Computed values

| crystal | symmetry | case | theory | remark | result | expt. |
|---|---|---|---|---|---|---|
| Cd1 Li2 Se1 Sn1 Te3 | Cm | - | DFT (PBEsol) | doubtful | conduction-band effective mass 0.22 mₑ | - |
| Nb2 Se3 | P21/m | - | DFT (PBEsol) | - | ΔH_f -0.92 eV/atom | - |
| Cl3 Ge1 Na1 | R3c | - | vdW-DF2 | - | average volume per atom 27.8 Å³ per atom | - |
| Ca3PbF8 | Pm-3m | +1.6% biaxial strain in the (001) plane, other dimensions held | B3PW91 | - | calculated band-gap energy 6.83 eV | - |
| Au4 Hf1 Mn1 | C2/m | shear strain of +3% between the [010] and [100] directions | DFT (PBEsol) | - | D(E) averaged from about 0.2 eV below to about 0.2 eV above E_F 0.382 states/eV per atom; electron spin polarization in an energy window around E_F 31.81 %; largest on-site spin moment 4.005 μB; strain energy E_s 3.863 meV/atom; shear stress 2.408 GPa | - |
| davemaoite (calcium metasilicate) | Pm-3m | biaxially strained by +4.5% in the (110) plane | B1WC | - | lowest optical phonon frequency at Γ (imaginary shown as negative) 139.0 cm⁻¹ | - |
| Li3 Zn1 | I4/mmm | lattice parameters set to ZnAl3 values | DFT-LDA | - | D(E) averaged from about 0.2 eV below to about 0.2 eV above E_F 0.382 states/eV per atom; mean magnitude of the group velocity on the Fermi surface 8.350 10⁵ m/s | - |
| MoAs2 (molybdenum diarsenide) | C2/m | +4.5% uniaxial deformation along [001], cell otherwise fixed | r2SCAN meta-GGA | - | ⟨d_NN⟩ 2.559 angstrom; shortest Mo–neighbor distance in the first coordination shell 2.601 angstrom; longest Mo–X distance (X = first-shell neighbor) 3.326 angstrom | - |
| B-tantalum pentoxide | - | biaxially strained by -0.5% in the (001) plane | r2SCAN meta-GGA | - | total (electronic + ionic) dielectric constant 31.0 | unstrained Ta2O5 (phase not stated): static permittivity 26 |
| Ga1 Sb1 Sn1 | P-3m1 | - | SevenNet-l3i5 (machine-learned potential) | - | average volume per atom 32.0 Å³ per atom | - |
| S7 Te1 Zr4 | R3m | - | r2SCAN meta-GGA | - | m_h* (harmonic average over directions) 0.661 mₑ | - |
| Ca1 Cu1 N1 P1 | P4/nmm | - | vdW-DF-cx | - | average volume per atom 14.1 Å³ per atom | - |